Simulation summary

We ran LDA on cubic Be$_{2}$HfCo (space group Fm-3m) (remark: doubtful: it includes the strain energy of another functional's geometry) and found that its ΔE$_{f}$ is -0.16 eV per atom.
We ran PBE on monoclinic SnGe$_{4}$Pb (space group P2$_{1}$) (remark: doubtful: it includes the strain energy of another functional's geometry) and found that its ΔE$_{f}$ is 0.12 eV per atom.